Relaxed structures from a DFT study of the aqueous cleavage of the Si-O bond of Si(OSiH3)F2-OSiH3 (a cluster model of SiO2) by HF2⁻; 6 further explicit waters

They can include metastable forms and fragments. Learned potentials proposed many of the starting structures.

The reactants' complex (4 F, 19 H, 8 O and 3 Si atoms, charge -1, singlet), relaxed in B3LYP-D4 in a continuum of water:
34
pbc="F F F"
F -0.908 -2.524 -1.328
Si -0.608 -1.744 -2.69
F -0.984 -2.872 -3.776
O 0.949 -1.462 -2.935
Si 2.193 -0.384 -2.723
O -1.64 -0.554 -2.975
Si -2.013 1.04 -2.7
F -0.021 -0.027 -0.811
F -1.298 2.17 1.987
O 0.526 2.036 0.428
O -1.968 -0.29 1.074
O 0.173 0.941 3.887
O -0.514 -1.627 2.913
O 2.271 0.961 2.053
O 1.489 -1.464 0.938
H 3.195 -0.73 -3.758
H 2.803 -0.542 -1.388
H 1.727 1.002 -2.937
H -3.012 1.393 -3.736
H -0.82 1.896 -2.863
H -2.618 1.215 -1.365
H 2.147 0.054 1.679
H 1.288 1.716 1.019
H 0.3 1.212 -0.153
H -1.33 -0.294 0.324
H -1.861 0.617 1.445
H -0.066 0.002 3.731
H -0.414 1.436 3.267
H -1.149 -1.219 2.263
H -0.973 -2.385 3.302
H 1.647 0.975 2.82
H -0.305 2.147 1.106
H 0.851 -1.682 1.649
H 0.942 -1.014 0.254

The products' complex (4 F, 19 H, 8 O and 3 Si atoms, charge -1, singlet), relaxed in B3LYP-D4 in a continuum of water:
34
pbc="F F F"
F -2.595 0.102 1.257
Si -2.037 -1.421 1.448
F -2.076 -1.214 3.128
O -0.415 -1.745 1.455
Si 0.713 -1.845 2.669
O 0.641 1.482 1.076
Si 1.01 2.337 2.438
F -3.118 -2.638 1.579
F -2.08 -1.612 -0.248
O -0.631 2.462 -1.2
O -2.143 0.296 -2.158
O 1.054 -2.026 -0.977
O 2.453 0.289 -0.409
O 1.55 1.57 -2.713
O 0.1 -0.777 -3.297
H 2.019 -2.051 2.005
H 0.761 -0.606 3.475
H 0.418 -2.999 3.55
H 2.233 1.798 3.085
H 1.238 3.771 2.116
H -0.14 2.238 3.367
H 0.374 -1.953 -0.278
H -1.236 1.749 -1.498
H -0.269 2.145 -0.342
H 0.643 -1.671 -1.796
H 1.139 0.756 -3.076
H -2.252 -0.363 -1.439
H -3.019 0.398 -2.561
H 2.272 0.781 -1.246
H 1.37 1.018 0.558
H 0.803 1.998 -2.229
H -0.038 -1.257 -4.127
H 2.039 -0.594 -0.572
H -0.783 -0.417 -3.04

An intermediate (4 F, 19 H, 8 O and 3 Si atoms, charge -1, singlet), relaxed in B3LYP-D4 in a continuum of water:
34
pbc="F F F"
F -0.828 -1.014 2.937
Si -0.376 -1.423 1.417
F -0.595 -3.074 1.841
O -1.53 -1.542 0.224
Si -2.497 -2.801 -0.261
O 1.231 -1.691 1.075
Si 2.155 -3.07 1.09
F -0.173 0.234 1.074
F 1.904 3.011 0.743
O 1.303 0.929 -2.349
O -1.819 2.275 1.828
O 0.711 3.378 -1.297
O -1.895 2.888 -0.893
O 2.674 0.446 -0.064
O -1.397 0.361 -1.887
H -3.338 -2.268 -1.358
H -3.369 -3.262 0.843
H -1.687 -3.931 -0.774
H 2.248 -3.637 2.455
H 1.614 -4.085 0.156
H 3.504 -2.66 0.638
H -1.307 2.915 2.346
H 1.806 0.72 -3.15
H 1.872 0.662 -1.578
H 2.123 -0.22 0.401
H -1.201 1.532 1.664
H 1.362 3.196 -0.137
H 0.945 2.574 -1.825
H -1.943 2.758 0.082
H -0.272 3.284 -1.132
H 2.451 1.303 0.353
H -1.818 1.971 -1.255
H -0.443 0.48 -2.091
H -1.414 -0.243 -1.116

An intermediate (4 F, 19 H, 8 O and 3 Si atoms, charge -1, singlet), relaxed in B3LYP-D4 in a continuum of water:
34
pbc="F F F"
F -2.409 1.096 1.741
Si -1.329 -0.19 1.381
F -1.437 -0.735 3
O -0.225 -1.504 0.98
Si 0.675 -2.416 1.995
O 0.039 0.868 1.753
Si 0.078 2.231 2.654
F -2.667 -1.156 0.939
F -1.263 0.371 -0.279
O -0.098 2.613 -1.244
O 1.777 -0.613 -2.039
O 0.012 -2.368 -1.528
O 2.18 0.593 0.185
O -1.872 -0.64 -2.677
O 0.299 0.972 -3.42
H 1.633 -3.187 1.157
H 1.463 -1.608 2.96
H -0.136 -3.398 2.764
H -0.555 2.06 3.987
H 1.51 2.576 2.869
H -0.561 3.394 1.984
H -0.164 -2.075 -0.589
H -0.483 1.854 -0.755
H 0.769 2.754 -0.833
H -0.738 -1.997 -2.04
H -2.803 -0.697 -2.939
H 1.106 -1.384 -1.846
H 1.249 0.045 -2.63
H 1.943 -0.141 -1.138
H 1.371 0.641 0.772
H -1.864 -0.254 -1.773
H -0.534 0.451 -3.369
H 2.866 0.163 0.717
H 0.17 1.682 -2.742

The reactants' complex (4 F, 19 H, 8 O and 3 Si atoms, charge -1, singlet), relaxed in B3LYP-D4 in a continuum of water:
34
pbc="F F F"
F -2.971 -1.336 0.409
Si -1.958 -2.441 0.964
F -3 -3.484 1.619
O -1.235 -3.293 -0.184
Si 0.024 -3.357 -1.262
O -1.079 -1.948 2.211
Si 0.392 -1.333 2.673
F -0.427 -0.678 -0.115
F 1.555 4.229 0.627
O 0.677 1.82 -2.561
O 2.74 1.914 1.361
O -0.26 3.419 -0.642
O -1.457 1.541 0.823
O 1.977 0.218 -0.732
O -1.53 0.138 -2.37
H -0.238 -2.486 -2.426
H 0.078 -4.767 -1.718
H 1.301 -3.009 -0.607
H 0.392 0.142 2.61
H 0.575 -1.757 4.081
H 1.476 -1.9 1.845
H 2.328 2.782 1.144
H 1.26 1.279 -1.97
H -0.123 1.25 -2.658
H 2.25 0.8 0.014
H 2.273 1.612 2.155
H 0.71 3.859 0.035
H 0.105 2.884 -1.409
H -2.408 1.481 0.652
H -0.75 2.747 -0.082
H 1.105 -0.162 -0.455
H -1.08 0.681 0.494
H -1.55 -0.604 -2.992
H -1.151 -0.24 -1.533

An intermediate (4 F, 19 H, 8 O and 3 Si atoms, charge -1, singlet), relaxed in B3LYP-D4 in a continuum of water:
34
pbc="F F F"
F -0.372 -2.473 2.276
Si 0.031 -0.902 1.78
F 0.338 0.708 1.225
O 1.2 -1.497 0.658
Si 1.714 -3.035 0.412
O -1.283 -1.026 0.42
Si -2.942 -0.836 0.659
F 1.129 -0.699 3.037
F -1.246 -0.289 2.724
O 2.743 2.024 1.285
O -0.614 -1 -1.998
O -2.106 1.202 -2.62
O 1.912 -0.094 -1.618
O -0.85 2.424 -0.513
O 1.86 2.689 -1.288
H 0.634 -3.919 -0.098
H 2.287 -3.645 1.64
H 2.783 -2.976 -0.616
H -3.411 -1.776 1.695
H -3.282 0.561 1
H -3.544 -1.182 -0.649
H -3.043 1.057 -2.42
H 1.912 1.518 1.402
H 2.723 2.701 1.978
H -1.748 1.695 -1.841
H -1.299 3.124 -0.016
H -1.171 -0.257 -2.342
H -0.955 -1.046 -0.584
H 0.314 -0.646 -2
H 1.906 0.888 -1.539
H -0.548 1.776 0.16
H 0.899 2.756 -1.104
H 1.767 -0.436 -0.707
H 2.261 2.612 -0.393

An intermediate (4 F, 19 H, 8 O and 3 Si atoms, charge -1, singlet), relaxed in B3LYP-D4 in a continuum of water:
34
pbc="F F F"
F 3.087 0.523 -0.302
Si 1.599 1.321 -0.143
F 2.257 2.498 0.898
O -0.009 2.007 -0.102
Si -0.613 3.303 -0.9
O 1.202 0.298 1.256
Si 1.071 0.797 2.821
F 1.987 2.294 -1.497
F 1.522 -2.46 -1.355
O -1.978 0.354 0.792
O -1.631 -0.263 -1.91
O -1.052 -2.965 -1.759
O -1.523 -2.383 0.931
O 0.937 0.035 -1.329
O 1.041 -2.223 1.022
H -1.988 3.528 -0.38
H -0.716 3.083 -2.366
H 0.176 4.539 -0.663
H 0.195 1.983 2.971
H 2.391 1.093 3.435
H 0.465 -0.334 3.569
H -0.065 -2.889 -1.714
H -1.234 0.98 0.594
H -2.68 0.883 1.196
H 1.155 -1.199 1.123
H -1.575 -1.243 -1.965
H -1.248 -3.725 -2.327
H -1.748 -1.424 0.925
H -2.006 -0.084 -1.021
H -1.56 -2.659 -0.012
H 1.269 -0.913 -1.35
H -0.047 0.008 -1.529
H 1.297 -2.412 0.026
H 0.023 -2.354 1.065

An intermediate (4 F, 19 H, 8 O and 3 Si atoms, charge -1, singlet), relaxed in B3LYP-D4 in a continuum of water:
34
pbc="F F F"
F 1.74 -1.07 -0.038
Si 1.206 0.525 -0.401
F 0.611 2.026 -0.997
O 2.008 1.231 0.947
Si 3.309 2.183 1.143
O -0.249 0.289 0.552
Si -0.462 0.86 2.079
F 2.569 0.704 -1.408
F 0.22 -2.828 -2.283
O -2.153 0.48 -2.424
O -2.389 -1.165 -0.206
O -1.91 2.934 -1.148
O 0.744 -2.996 1.526
O 0.334 -0.235 -1.891
O -1.05 -3.456 -0.401
H 3.296 3.365 0.239
H 4.586 1.452 0.915
H 3.314 2.678 2.545
H 0.414 0.211 3.086
H -1.866 0.515 2.437
H -0.333 2.334 2.188
H -0.982 2.664 -0.968
H -0.598 0.077 -2.116
H -2.205 1.38 -2.022
H -2.508 -0.113 -1.727
H -1.605 -0.623 0.093
H -2.345 2.935 -0.282
H 0.361 -2.643 2.343
H -3.063 -1.062 0.483
H 1.119 -2.216 1.057
H 0.351 -1.223 -1.997
H -0.373 -3.159 -1.404
H -0.425 -3.379 0.376
H -1.666 -2.675 -0.295

An intermediate (4 F, 19 H, 8 O and 3 Si atoms, charge -1, singlet), relaxed in B3LYP-D4 in a continuum of water:
34
pbc="F F F"
F 2.71 0.311 -0.55
Si 1.268 1.162 -0.381
F -0.313 1.821 -0.274
O 1.883 2.228 0.814
Si 2.225 3.818 0.892
O 0.822 0.055 1.057
Si 0.839 0.603 2.653
F 1.627 2.19 -1.668
F 1.063 -2.467 -1.729
O -2.496 0.363 0.469
O -1.993 -0.216 -2.228
O -1.488 -2.929 -2.134
O -2.179 -2.44 0.543
O 0.544 -0.06 -1.527
O 0.525 -2.382 0.8
H 2.461 4.165 2.317
H 1.11 4.661 0.384
H 3.449 4.16 0.121
H -0.013 1.794 2.82
H 2.206 0.819 3.167
H 0.233 -0.529 3.398
H -0.497 -2.859 -2.063
H -1.72 0.952 0.357
H -3.196 0.91 0.855
H 0.693 -1.009 0.922
H -1.966 -1.198 -2.303
H -1.674 -3.644 -2.76
H -2.339 -1.472 0.551
H -2.421 -0.043 -1.363
H -2.101 -2.674 -0.407
H 0.846 -1.041 -1.609
H -0.431 -0.019 -1.773
H 0.788 -2.544 -0.15
H -0.464 -2.484 0.8
